Be3TeSe2 [Cmc21], carriers: holes
functional: HSE06
hole effective mass along the lightest direction (HSE06, no SOC): 0.49 m_e
non-SOC HSE06 hole mass in the direction of largest mass: 0.99 m_e
assured m*_DOS,h (HSE06, no SOC): 0.82 m_e
hole Fermi surface complexity factor (HSE06, no SOC): 1.3
assured N_v*K* for holes (HSE06, no SOC): 1.3
smallest same-k energy spacing of the two uppermost valence bands near the band edge in HSE06 without spin-orbit interaction: 0.00 eV

monoclinic MgZnAl2GeTe3 [Pc], carriers: holes
functional: HSE06
hole effective mass along the lightest direction (HSE06, no SOC): 0.39 m_e
non-SOC HSE06 hole mass in the direction of largest mass: 2.71 m_e
assured m*_DOS,h (HSE06, no SOC): 1.02 m_e
hole Fermi surface complexity factor (HSE06, no SOC): 1.8
assured N_v*K* for holes (HSE06, no SOC): 1.8
smallest same-k energy spacing of the two uppermost valence bands near the band edge in HSE06 without spin-orbit interaction: 0.02 eV